Calculated properties

* wurtzite GaN [P6₃mc], Cu dopant on a Ga site, neutral defect with 2 unpaired electrons: r²SCAN (remark: rough, as its electronic state depends on the k-points) d_Cu–N (2 nearest N) 1.96 Å, Cu–N bond-stretching stiffness for each of the 2 N atoms closest to Cu 5.9 eV/Å², Cu–N distance (3rd to 4th nearest N atoms) 2.00 Å, Cu–N bond-stretching force constant k (3rd–4th closest N atoms) 3.8 eV/Å²